Calculated properties

TiN in Fm-3m (in uniaxial strain normal to (111), lateral lattice held) was studied in r2SCAN (remark: past the first instability in r2SCAN), where its bond distance r_Ti–N (bond with the largest elongation, ε_tensile = 15%) equals 2.227 Å, its bond distance r_Ti–N (bond with the largest elongation, ε_tensile = 18%) equals 2.250 Å, its bond distance r_Ti–N (bond with the largest elongation, ε_tensile = 21%) equals 2.273 Å, its bond distance r_Ti–N (bond with the largest elongation, ε_tensile = 24%) equals 2.297 Å, its bond distance r_Ti–N (bond with the largest elongation, ε_tensile = 27%) equals 2.322 Å and its bond distance r_Ti–N (bond with the largest elongation, ε_tensile = 30%) equals 2.346 Å.